formula; symmetry; case; theory; remark; result
zinc-blende InP; F-43m; Mg on In's site next to O on P's site, charge 0, C3v symmetry, local vibrational mode: the highest of 4, shared by the defect's Mg and O; DFT-r2SCAN; may lie within the host's longitudinal optical band; "fraction of the mode's kinetic energy localized on the defect's O atom 0.62; fraction of the mode's kinetic energy localized on the defect's Mg atom 0.19; tilt of the defect O atom's oscillation direction away from ⟨111⟩ 2 °"
hexagonal gallium nitride; -; B substitutional on Ga paired with a native Ga interstitial, charge +1, Cs symmetry, local vibrational mode: the highest of 2, mainly a stretch of N-B; DFT-r2SCAN; -; "fraction of the mode's kinetic energy localized on the defect's B atom 0.62; mode kinetic energy fraction on N at 1.27 Å from the defect's B 0.38; tilt of the defect B atom's oscillation direction away from the c-axis 68 °"
wurtzite ZnO; P63mc; Ag on Zn's site next to Al on Zn's site, charge 0, C1 symmetry, local vibrational mode: the 8th highest of 8, in a phonon gap; DFT-r2SCAN; -; "mode kinetic energy fraction on O at 1.75 Å from the defect's Al 0.31; fraction of the mode's kinetic energy localized on the defect's Al atom 0.16; mode KE fraction on one nearby Zn 0.12; KE(O)/KE(mode) for O at 1.79 Å from defect Al (higher ratio of 2 such atoms) 0.07; fraction of the mode's kinetic energy on an O atom 1.79 Å from the defect's Al (smaller fraction of 2 such atoms) 0.02; mode KE fraction on one nearby Ag 0.02"
hexagonal lanthanum oxide; -; Al substitutional on La paired with a Hf substitutional on La, charge +1, C1 but nearly Cs symmetry, local vibrational mode: the 5th highest of 5; DFT-r2SCAN; may lie within the host's longitudinal optical band; "squared amplitude of the normalized mass-weighted eigenvector on a nearby O atom (larger value of 2 such atoms) 0.23; squared amplitude of the normalized mass-weighted eigenvector on a nearby O atom (smaller value of 2 such atoms) 0.15; fraction of the mode's kinetic energy localized on the defect's Al atom 0.14; fraction of the mode's kinetic energy on an O atom 1.81 Å from the defect's Al (largest fraction among 3 such atoms) 0.10; proportion of the vibrational mode's kinetic energy carried by an O neighbour 1.81 Å away from the Al of the defect (2nd greatest share of 3 such neighbours) 0.06; fractional contribution to the mode's kinetic energy from the 3rd largest contributor of 3 oxygen atoms 1.81 Å from the defect's aluminum 0.06"